Calculated properties

Task: estimate the r²SCAN result for triclinic Al3GaP2As2 [P-1].
Answer: electron band mass 0.26 m₀

Q: What does HSE06 give for Hf4PdPtNi2Si4 [Pm]?
A: The electron band mass is 0.66 m₀.

Q: What does mBEEF give for BaMgS2 [Pmmn]?
A: The electron band mass is 0.52 m₀.

Task: estimate the MGGAC result for a 2D form of monoclinic ordered HfS1.5Se0.5 [Pm] (1 layer) (remark: doubtful).
Answer: electron band mass 0.45 m₀

Task: estimate the r²SCAN+D3(BJ)+SOC result for a 2D form of monoclinic TeSe2 [C2] (5 layers) (remark: doubtful).
Answer: electron band mass 0.23 m₀

Task: estimate the AK13 result for tetragonal Cs2CaH4 [I4/mmm].
Answer: electron band mass 1.30 m₀

Q: What does PBEsol give for trigonal Mg4SiGeO8 [P3m1]?
A: The electron band mass is 0.41 m₀.

Q: What does rev-vdW-DF2 give for AlB3N2P2 [Cm]?
A: The electron band mass is 0.76 m₀.

Task: estimate the r²SCAN result for In6Ga6As11P [Amm2].
Answer: electron band mass 0.04 m₀

Q: What does PBEsol give for tetragonal Cs2VOF5 [I4mm] (remark: doubtful)?
A: The electron band mass is 8.26 m₀.

Q: What does r²SCAN give for monoclinic aluminum selenide [Cm]?
A: The electron band mass is 0.37 m₀.

Q: What does TASK give for MgCd3Sn2O8 [Pm]?
A: The electron band mass is 0.26 m₀.

Q: What does r²SCAN+D3(BJ) give for rhombohedral ordered Hf0.25Zr0.75S2 [R-3m]?
A: The electron band mass is 0.48 m₀.

Task: estimate the SCAN+rVV10 result for monoclinic SrGeN2 [P21/c].
Answer: electron band mass 0.31 m₀

Q: What does optB88-vdW give for Cd4ZnSe2Te3 [Imm2]?
A: The electron band mass is 0.05 m₀.

Q: What does r²SCAN give for In2GaB7N10 [P1] (remark: doubtful)?
A: The electron band mass is 0.79 m₀.